According to DFT (PBEsol), Nb substituting for Zn in chalcopyrite ZnSiAs2 (space group I-42d) (6.25% Nb) has a cell spin magnetic moment of 1 μ_B and a maximum site-projected spin moment of 0.526 μ_B.
At the SevenNet-0 (machine-learned potential) level, SrNiCu2Ga4 (space group R-3m) shows a formation energy from the elements of -0.32 eV/atom.
According to rSCAN, Ti7C2N5 (space group No. 166) has a DOS within ~0.4 eV of EF of 0.359 states/eV per atom.
At the HSE06 hybrid DFT level, CsCaSbCl6 (space group No. 149) shows a calculated band gap of 4.43 eV.
At the HSE06 hybrid DFT level, a Pd3Se2(100) slab (space group No. 63) (film thickness 7.1 Å) shows a work function of 5.09 eV.
According to DFT (PBEsol), the (100) surface of Pd3Ni (space group I4/mmm) (5.7 Å film) has an average nearest-neighbor distance of 2.617 Å, a slab thickness between the outermost nuclei of 3.809 Å and a minimum interatomic distance of 2.547 Å.
According to r2SCAN meta-GGA, SrCaRu2Ge2 (space group No. 99) has a unit-cell parameter a of 4.355 Å and a c-axis lattice parameter of 6.950 Å.
According to r²SCAN+D3(BJ)+SOC, a neutral La-site vacancy (next to 1 Pt, 3 S and 2 Se) in La4PtSeS2 (space group No. 10) (periodic cell with 32 atoms) has a DOS within ~0.4 eV of EF of 0.648 states/eV per atom.
According to WC, Ti4C2SnPb (space group No. 10) has a calculated band gap of 0.00 eV.
At the DFT (PBEsol) level, a substitutional Ga impurity (site 2 of 2) in 4H hexagonal silver (doped with 6.25% gallium) shows a DOS within ~0.4 eV of EF of 0.309 states/eV per atom.
At the PET-OMat-S (machine-learned potential) level, A15 Ta3Si (space group No. 223) shows a formation energy from the elements of -0.27 eV/atom. In the lab, Ta3Si (P42/n) shows a formation enthalpy of -37 kcal/mol (298 K).
According to HISS, Hf3ZrS2Se6 (space group Pm) has a calculated lowest direct bandgap of 1.684 eV and an orientationally averaged effective hole mass (harmonic average) of 0.297 m0.
According to DFT (PBEsol), an InGa3PAs3(11-20) slab (space group No. 160) (film thickness 8.1 Å) has a γ_surf of 0.61 J/m^2.
At the HSE06 hybrid DFT level, a Te dopant on a Nb site in tetragonal yttrium niobate (space group No. 88) (site fraction 1/10) shows a ΔE_sub of 7.96 eV.
At the HSE06 hybrid DFT level, an Au dopant on a Cu site (next to 2 Cu and 10 Pd) in Pd5Cu3 (space group No. 65) (site fraction 1/12) shows a DOS within ~0.4 eV of EF of 0.509 states/eV per atom.
At the r2SCAN meta-GGA level, Mg2Zn2SeTe3 (space group No. 6) shows a unit-cell parameter a of 7.525 Å, a unit-cell parameter b of 4.354 Å and a c-axis lattice parameter of 7.609 Å.
At the HSE06 hybrid DFT level, the (110) surface of Fe3CoNi (space group P4mm) (3.5 Å film) shows a work function of 4.23 eV.
At the r2SCAN meta-GGA level, ordered Bi2S1.5Se1.5 (space group No. 26) shows a formation energy from the elements of -0.43 eV/atom.
At the r2SCAN meta-GGA level, K2MoOF5 (space group I4mm) shows an atomic volume of 16.2 Å3/atom.
At the r2SCAN meta-GGA level, a Rh4Pt(101) slab (space group No. 87) (film thickness 9.7 Å) shows a γ_surf of 2.54 J/m^2.
At the PET-OMat-S (machine-learned potential) level, a neutral Mo-on-Cr antisite in NbMoCr4 (space group F-43m) (24-atom cell, from the pure elements) shows a defect formation enthalpy ΔHf of 0.40 eV.
At the HSE06+D3 level, a sheet of SbSeCl (space group No. 166) (3 layers thick) (remark: doubtful) shows an electron affinity (EA) of 5.22 eV.
At the WC level, a Ga dopant on an Au site (site 3 of 3) in Au5Ag (space group No. 187) (doped with 2.22% gallium) shows a DOS within ~0.4 eV of EF of 0.269 states/eV per atom.
At the LDA+U level, Ti2GeO6 (space group P42/mnm) shows a CBM effective mass of 1.11 m0.